monoclinic AlB2N3 (Cm), +2.4% biaxial strain in the (001) plane by HSE06@PBE → calculated smallest direct gap 4.557 eV
Sn4S5Te3 (Cm) by PET-OMat-S (machine-learned potential) → volume 28.0 Å³/atom
LaScB4C4 (P4/m), on the lattice of LaYB4C4 by PBEsol → calculated band gap 0.00 eV
MnFe2Al (I4/mmm), +1% biaxial strain in the (100) plane by PET-OMat-S (machine-learned potential) → volume 11.6 Å³/atom